DFT results

Experiment gives WO3 (P21/c) a band gap of 2.6 eV (n-type). Within PBEsol, monoclinic tungsten trioxide (space group P21/c) ((001)-plane biaxial strain: +2%) is found to have a calculated band-gap energy of 1.22 eV.
Within PBE+U, SrGeCrNbO6 (space group F-43m) is found to have a total magnetic moment per atom of 0.30 Bohr magnetons per atom.